Q: What does DFT-r2SCAN give for Mn3CoSi4 (R3, no. 146) (remark: not an altermagnet)?
A: The current spin polarization P (maximized over direction) is 0.00 %, the maximal altermagnetic spin-splitting energy is 0.00 eV and the avg. altermagnetic splitting ΔE_avg is 0.000 eV.

Q: What does r²SCAN+U give for barium pyrovanadate (P-1, no. 2) (remark: not an altermagnet)?
A: The current spin polarization P (maximized over direction) is 0.00 %, the maximal altermagnetic spin-splitting energy is 0.00 eV and the avg. altermagnetic splitting ΔE_avg is 0.000 eV.

Q: What does DFT-r2SCAN give for CaGdO2 (R-3m, no. 166) (remark: not an altermagnet)?
A: The current spin polarization P (maximized over direction) is 0.00 %, the maximal altermagnetic spin-splitting energy is 0.00 eV and the avg. altermagnetic splitting ΔE_avg is 0.000 eV.

Task: estimate the r²SCAN+U result for SrV3O8 (C2/m) (remark: not an altermagnet).
Answer: current spin polarization P (maximized over direction) 0.00 %, maximal altermagnetic spin-splitting energy 0.00 eV and avg. altermagnetic splitting ΔE_avg 0.000 eV

Q: What does DFT-r2SCAN give for Fe2BiO (I4_1/amd, no. 141)?
A: The current spin polarization P (maximized over direction) is 18 %, the maximal altermagnetic spin-splitting energy is 0.85 eV, the avg. altermagnetic splitting ΔE_avg is 0.227 eV and the energy of the lowest non-altermagnetic order relative to the lowest altermagnetic order is 44.1 meV per magnetic atom.

Task: estimate the DFT-r2SCAN result for CaCoN (P42/mmc) (remark: not an altermagnet).
Answer: current spin polarization P (maximized over direction) 0.00 %, maximal altermagnetic spin-splitting energy 0.00 eV and avg. altermagnetic splitting ΔE_avg 0.000 eV

Task: estimate the DFT-r2SCAN result for Fe2Ga3 (P-3m1, no. 164) (remark: not an altermagnet).
Answer: current spin polarization P (maximized over direction) 0.00 %, maximal altermagnetic spin-splitting energy 0.00 eV and avg. altermagnetic splitting ΔE_avg 0.000 eV

Q: What does r²SCAN+U give for delafossite cuprous ferrite (R-3m, no. 166) (remark: not an altermagnet)?
A: The current spin polarization P (maximized over direction) is 0.00 %, the maximal altermagnetic spin-splitting energy is 0.00 eV and the avg. altermagnetic splitting ΔE_avg is 0.000 eV.

Q: What does DFT-r2SCAN give for CeNi5 (P6/mmm, no. 191) (remark: not an altermagnet)?
A: The current spin polarization P (maximized over direction) is 0.00 %, the maximal altermagnetic spin-splitting energy is 0.00 eV and the avg. altermagnetic splitting ΔE_avg is 0.000 eV.

Q: What does DFT-r2SCAN give for FeGe (C2/m) (remark: not an altermagnet)?
A: The current spin polarization P (maximized over direction) is 0.00 %, the maximal altermagnetic spin-splitting energy is 0.00 eV and the avg. altermagnetic splitting ΔE_avg is 0.000 eV.

Task: estimate the r²SCAN+U result for sarcopside-type nickel phosphate (P2_1/c, no. 14) (remark: not an altermagnet).
Answer: current spin polarization P (maximized over direction) 0.00 %, maximal altermagnetic spin-splitting energy 0.00 eV and avg. altermagnetic splitting ΔE_avg 0.000 eV

Task: estimate the DFT-r2SCAN result for Mn3Ni5 (Cmmm, no. 65) (remark: not an altermagnet).
Answer: current spin polarization P (maximized over direction) 0.00 %, maximal altermagnetic spin-splitting energy 0.00 eV and avg. altermagnetic splitting ΔE_avg 0.000 eV